Q: What does hybrid DFT (HSE06) give for tetragonal V₂MnIr₃ in P4/mmm?
A: The mean density of states in a window of roughly ±0.4 eV centred on EF is 0.410 states/eV per atom, the spin polarization near the Fermi level is 86.36 % and the maximum atom-resolved spin moment is 4.255 μ_B.

Q: What does DFT (r2SCAN) give for monoclinic SrSb₂ in P2₁/m?
A: The mean density of states in a window of roughly ±0.4 eV centred on EF is 0.171 states/eV per atom.

Q: What does PBEsol+SOC give for rhombohedral Pd₃O₈ in R-3?
A: The mean density of states in a window of roughly ±0.4 eV centred on EF is 0.520 states/eV per atom.

Task: estimate the hybrid DFT (HSE06) result for orthorhombic PtPd₂Zn in Pmmm.
Answer: mean density of states in a window of roughly ±0.4 eV centred on EF 0.584 states/eV per atom

Q: What does hybrid DFT (HSE06) give for Ag2Pd2Ni in P2/m?
A: The mean density of states in a window of roughly ±0.4 eV centred on EF is 0.258 states/eV per atom, the spin polarization near the Fermi level is -6.97 % and the maximum atom-resolved spin moment is 1.022 μ_B.

Q: What does DFT (r2SCAN) give for monoclinic HfMoSn₂S₈ in C2/m?
A: The mean density of states in a window of roughly ±0.4 eV centred on EF is 0.433 states/eV per atom.

Q: What does MS2 give for trigonal Ga₃Al₃N₄As₂ in P3m1?
A: The mean density of states in a window of roughly ±0.4 eV centred on EF is 0.119 states/eV per atom.

Task: estimate the DFT (LDA) result for monoclinic NiCuAg₃ in Cm.
Answer: mean density of states in a window of roughly ±0.4 eV centred on EF 0.587 states/eV per atom